Task: estimate the PBEsol ΔSCF on r2SCAN+rVV10 geometries result for an O atom (in C4H10AlO3; bonded to O and C; accepting an H bond from O) of the adsorbed product of the step O-AlEt2* + O3 → O-AlEt(CH2CH2-OOOH)* (earlier: AlEt3 monomer binds at O-H and loses Et as C2H6) on SiO2(101) (α-cristobalite, single SiOH: 4.9 nm⁻²) (areal coverage of 0.61 per square nanometer) (remark: its lab check passed, but had no case like this; the product may have lower forms; less sure, as electrons probably drifted into a level that the hole pulls down).
Answer: core-level O 1s binding energy (from the vacuum level of the adsorbate-free surface, calibrated to one measured line) 538.86 eV and core-level O 1s binding-energy shift (relative to the substrate's own line) 0.92 eV

Q: What does HSE06 ΔSCF on r2SCAN+rVV10 geometries give for a surface O atom (bonded to 2 Al, and to Si of the adsorbate; 0.1 Å above the adsorbate-free surface's top heavy atom) beside reacted SiMe3Cl (split into C3H9Si (on O) and Cl (on Al)) on bare amorphous Al2O3 (coverage 0.90 per nm²) (remark: its lab check passed, but had no case like this; one small patch, and a learned potential made the glass; other products may be lower)?
A: The core-level O 1s binding energy (from the vacuum level of the adsorbate-free surface, calibrated to one measured line) is 537.69 eV and the core-level O 1s binding-energy shift (relative to the substrate's own line) is 0.87 eV.

Q: What does HSE06 ΔSCF on r2SCAN+rVV10 geometries give for a surface O atom (bonded to 3 La, and to Mo of the adsorbate; 0.8 Å below the adsorbate-free surface's top heavy atom) beside intact adsorbed MoO2Cl2 on La2O3(0001) (hexagonal, hydroxylated, 10.0 OH/nm²) (areal coverage of 0.83 per square nanometer) (remark: its lab check passed, but had no case like this; one of several forms of this termination; the surface is metastable, as it has a lower form; partly dissociated, with a bond stretched by over 18%; a bond of the surface opens; a little less sure, as it converged slowly)?
A: The core-level O 1s binding energy (from the vacuum level of the adsorbate-free surface, calibrated to one measured line) is 533.89 eV.

Q: What does HSE06 ΔSCF on r2SCAN+rVV10 geometries give for a surface O atom (bonded to H and Zr, and to Zn of the adsorbate; level with the adsorbate-free surface's top heavy atom) beside the adsorbed product of the step O-H* + ZnEt2 → O-ZnEt* + C2H6 on hydroxylated (-111) facet of m-ZrO2 bearing 2.3 terminal and 2.3 bridging OH groups plus 2.3 adsorbed H2O per nm² (areal coverage of 0.75 per square nanometer) (remark: its lab check passed, but had no case like this; the product may have lower forms)?
A: The core-level O 1s binding energy (from the vacuum level of the adsorbate-free surface, calibrated to one measured line) is 535.88 eV and the core-level O 1s binding-energy shift (relative to the substrate's own line) is 1.38 eV.

Q: What does PBEsol ΔSCF on r2SCAN+rVV10 geometries give for a surface O atom (bonded to 3 Hf, and to Ta of the adsorbate; 1.2 Å below the adsorbate-free surface's top heavy atom) beside the adsorbed product of the step O-H* + Ta(NMe2)5 → O-Ta(NMe2)4* + HNMe2 on hydroxylated (-111) facet of m-HfO2 bearing 2.3 terminal and 2.3 bridging OH groups plus 2.3 adsorbed H2O per nm² (areal coverage of 0.76 per square nanometer) (remark: its lab check passed, but had no case like this; the product may have lower forms)?
A: The core-level O 1s binding energy (from the vacuum level of the adsorbate-free surface, calibrated to one measured line) is 534.88 eV and the core-level O 1s binding-energy shift (relative to the substrate's own line) is 0.00 eV.

Task: estimate the r2SCAN ΔSCF on r2SCAN+rVV10 geometries result for a surface O atom (bonded to 3 In, and to In of the adsorbate; 0.4 Å below the adsorbate-free surface's top heavy atom) beside the adsorbed product of the step O-InMe2* + H2O2 → O-InMe(OMe)* + H2O (earlier: InMe3 binds at O-H and loses Me as CH4) on hydroxylated (111)-oriented slab of bixbyite In2O3 with 3.4 bridged OH groups per nm² (areal coverage of 0.56 per square nanometer) (remark: its lab check passed, but had no case like this; the product may have lower forms).
Answer: core-level O 1s binding energy (from the vacuum level of the adsorbate-free surface, calibrated to one measured line) 534.22 eV, core-level O 1s binding-energy shift (relative to the substrate's own line) 0.35 eV, initial-state part of the O 1s shift (relative to the substrate's own line) 0.23 eV and final-state (screening) part of the O 1s shift (relative to the substrate's own line) 0.12 eV

Q: What does HSE06 ΔSCF on r2SCAN+rVV10 geometries give for an O atom (bonded to H and C, and to Ti of the surface; donating an H bond to F) of intact adsorbed EtOH on fluorinated anatase TiO2(101), with 5.2 terminal F and 5.2 bridging F per nm² (coverage 0.86 per nm²) (remark: its lab check passed, but had no case like this)?
A: The core-level O 1s binding energy (from the vacuum level of the adsorbate-free surface, calibrated to one measured line) is 539.73 eV and the core-level O 1s binding-energy shift (relative to the substrate's own line) is 2.19 eV.

Task: estimate the PBEsol ΔSCF on r2SCAN+rVV10 geometries result for an O atom (in C4H9O; bonded to C, and to 2 Zn of the surface) of the adsorbed product of the step OH* + tBuOH → OtBu* + H2O on hydroxylated wurtzite ZnO(0001) surface with 5.6 OH per nm² in bridge sites (areal coverage of 0.92 per square nanometer) (remark: the slab has an unscreened polarization field; the slab's own field lowers the top's lines by roughly 0.2 eV against the substrate's; the product may have lower forms).
Answer: core-level O 1s binding energy (from the vacuum level of the adsorbate-free surface, calibrated to one measured line) 534.13 eV and core-level O 1s binding-energy shift (relative to the substrate's own line) 0.61 eV

Task: estimate the RPBE ΔSCF on r2SCAN+rVV10 geometries result for an O atom (bonded to N, and to Cu of the surface) of intact adsorbed Co(CO)3(NO) on bare Cu(111) (coverage 1.14 per nm²) (remark: its lab check passed, but had no case like this).
Answer: core-level O 1s binding energy (from the Fermi level, calibrated to one measured line) 530.38 eV

Q: What does RPBE ΔSCF on r2SCAN+rVV10 geometries give for an O atom (bonded to W, and to Ir of the surface) of intact adsorbed WOCl4 on bare Ir(111) surface (areal coverage of 0.98 per square nanometer) (remark: its lab check passed, but had no case like this; partly dissociated, with a bond stretched by over 18%; at best metastable, as a reacted form is lower)?
A: The core-level O 1s binding energy (from the Fermi level, calibrated to one measured line) is 530.29 eV.

Task: estimate the HSE06 ΔSCF on r2SCAN+rVV10 geometries result for a surface O atom (bonded to 2 Zn, and to Zr of the adsorbate; accepting an H bond from O; 1.7 Å below the adsorbate-free surface's top heavy atom) beside the adsorbed product of the step O-H* + O-Zr(NMe2)3* → (O)2Zr(NMe2)2* + HNMe2 (earlier: Zr(NMe2)4 binds at O-H and loses NMe2 as HNMe2) on amorphous InGaZnO4 surface with OH at an areal density of 6.9 nm⁻² (areal coverage of 0.86 per square nanometer) (remark: its lab check passed, but had no case like this; one small patch, and a learned potential made the glass; the surface is metastable, as it has a lower form; the product may have lower forms).
Answer: core-level O 1s binding energy (from the vacuum level of the adsorbate-free surface, calibrated to one measured line) 534.26 eV and core-level O 1s binding-energy shift (relative to the substrate's own line) -0.28 eV